At the HSE06-D3//r2SCAN+rVV10 level, RuCpEt(CO)2 adsorbed on amorphous SiO2 with 4.1 OH per nm² (molecular adsorbate, areal density 0.69 nm⁻²) (remark: the same calculation in r2SCAN+rVV10 missed its lab check; one small patch, and a learned potential made the glass; the surface is metastable, as it has a lower form) shows an E_ad (negative values indicate attraction to the surface) of -1.06 eV.